Simulation summary

According to r²SCAN, the point defect V_Ru^0 (next to 8 Al, 1 Co and 5 Ru) in tetragonal NbRu3Co2Al4 in #99 (supercell of 40 atoms) has a DOS within ~0.4 eV of E_F of 0.512 states/eV per atom.

At the rVV10 level, a neutral S vacancy (site 4 of 7) in W3VS7Se in Pm (24-atom cell) shows a DOS within ~0.4 eV of E_F of 0.407 states/eV per atom.

At the HSE level, the orthorhombic YIrGe(0 1 0) surface in #62 (film thickness 8.5 Å) (remark: doubtful: it includes the strain energy of another functional's geometry) shows a surface energy σ of 1.67 J/m^2.

At the r²SCAN level, the point defect Ru_Ti in L10 titanium aluminide (6.25% Ru substitution) shows a length of lattice vector a of 2.798 Å, a c lattice constant of 4.053 Å, a mean dopant–neighbour distance over the 12 closest atoms of 2.785 Å and a lattice volume change on a per-atom basis of -1.184 %.

According to GGA-PBEsol, the orthorhombic In3Te(0 0 1) surface in #62 (film thickness 9.7 Å) has an avg. NN distance r_NN of 3.038 Å, a separation of the film's two opposite outermost atomic planes of 8.284 Å and a closest atom–atom distance of 2.942 Å.

At the revTPSS level, Rb6BiAsS8 in P-43m shows a CBM effective mass of 0.89 mₑ.

At the GGA-PBEsol level, the point defect Cl_S (next to 2 As) in orthorhombic arsenic pentasulfide (As2S5) in #43 (1 in every 30 substituted) shows a length of lattice vector a of 10.56 Å, a b-axis length of 22.66 Å, a c lattice constant of 6.559 Å and a lattice volume change on a per-atom basis of 2.948 %.

At the PET-MAD-S 1.6 (machine-learned potential) level, monoclinic ordered In0.5Al0.5P in #8 shows a volume per atom of 23.0 Å³/atom.

According to r²SCAN+SOC, the point defect V_Pd^0 in tetragonal TiPt9Pd2 in #123 (24-atom supercell, referenced to the pure elements) (remark: doubtful: it includes the strain energy of another functional's geometry) has a defect formation energy of 0.85 eV.

According to r²SCAN+rVV10, a neutral Si-on-Ti antisite in TiSiO4 in F-43m (24-atom cell, from the pure elements) (remark: doubtful: it includes the strain energy of another functional's geometry) has a defect formation energy of 1.11 eV.

According to GGA-PBEsol, a (010) film of Ti5In (about 12 Å thick, with Zr for the outermost Ti) has a magnetic moment of 0.07 Bohr magnetons per atom.

According to PET-OMat-S (machine-learned potential), a neutral Zn vacancy (site 1 of 5) in Cd2Zn5S7 in R3m (42-atom cell, from the pure elements) has a defect formation energy of 3.66 eV.

At the GGA-PBEsol level, the point defect Pd_Ag (site 6 of 6) in trigonal Ag2Cu in #156 (1 in every 24 substituted) shows a DOS within ~0.4 eV of E_F of 0.277 states/eV per atom.

According to HISS, Y10Sn3As3 in P-62m has a DOS within ~0.4 eV of E_F of 0.513 states/eV per atom.

According to HSE, tetragonal CaLaSe2 in #123 has a DOS within ~0.4 eV of E_F of 0.274 states/eV per atom, a G_H of 36.10 GPa, a Young's modulus E in the Hill approximation of 90.93 GPa, an elastic stiffness coefficient c11 of 108.4 GPa, an elastic stiffness coefficient c12 of 64.27 GPa and an elastic stiffness coefficient c13 of 18.89 GPa.

At the GGA-PBEsol level, the tetragonal Ti2Ga3(1 1 0) surface in #83 (film thickness 13.2 Å) shows a surface energy σ of 2.19 J/m^2.